Simulation summary

We ran revPBE+D3 on a sheet of Sb₄Se₅S in Pmn2₁ (1L) (remark: doubtful) and found that its E_vac − E_CBM is 4.30 eV. We ran DFT-HSE06 on As substituting for Se in a sheet of Ga2SeS (1 in 8) and found that its E_vac − E_CBM is 5.41 eV. We ran PBE+D3 on the (112̄0) facet of akimotoite (magnesium metasilicate) in R3̄ (film 4.7 angstroms in thickness) and found that its E_vac − E_CBM is 2.82 eV. We ran HSE06@PBE on the Zn₂STe (112̄0) surface in R3m (film 6.2 angstroms in thickness) and found that its E_vac − E_CBM is 3.41 eV. We ran r2SCAN+D3(BJ) on a sheet of Bi₂Te₂Se in R3̄m (2 ML) and found that its E_vac − E_CBM is 4.51 eV. When the (11-20) surface of TlAlPAs in P3m1 (8.2 Å film) is calculated with DFT-HSE06, the E_vac − E_CBM is 3.92 eV. We ran PBE+D4 on the Ga₃PAs₂ (010) surface in Imm2 (film 18.0 angstroms in thickness) and found that its E_vac − E_CBM is 4.01 eV. When the ferroelectric orthorhombic zirconium dioxide (100) surface (film 8.0 angstroms in thickness) is calculated with DFT-PBEsol, the E_vac − E_CBM is 3.50 eV. In the lab, ZrO2 (phase not stated) shows an electron affinity of 2.07 eV. We ran SCAN on a sheet of ZnTiO2Cl2 (remark: doubtful) and found that its E_vac − E_CBM is 5.33 eV. When the (010) facet of TaNbO₅ (tantalum niobium oxide) in Cm (film 7.7 angstroms in thickness) is calculated with DFT-PBEsol, the E_vac − E_CBM is 4.06 eV. We ran PW91 on the wurtzite aluminum nitride (101̄0) surface in P6₃mc (film 8.1 angstroms in thickness) and found that its E_vac − E_CBM is 3.19 eV. In experiments on AlN (wurtzite, P63mc), the electron affinity is 1.9 eV (298 K). When the (11-20) surface of Zn2SSe in R3m (7.8 Å film) is calculated with DFT-PBEsol, the E_vac − E_CBM is 3.69 eV. When a sheet of Hf2Pt2SeS7 is calculated with PW91 (remark: doubtful), the E_vac − E_CBM is 4.99 eV. When the zincblende gallium antimonide (110) surface in F4̄3m (film 13.0 angstroms in thickness) is calculated with DFT (LDA), the E_vac − E_CBM is 4.34 eV. In experiments on it, the electron affinity is 4.06 eV (single crystal, (110) face, photoelectric threshold minus gap). We ran rSCAN on the (0001) surface of hexagonal-diamond Ge in P63/mmc (16.5 Å film, hydrogen-capped) and found that its E_vac − E_CBM is 4.04 eV. We ran AM05 on the (112̄0) facet of Mg₄CdSe₅ (magnesium cadmium selenide) in R3m (film 4.3 angstroms in thickness) and found that its E_vac − E_CBM is 3.13 eV.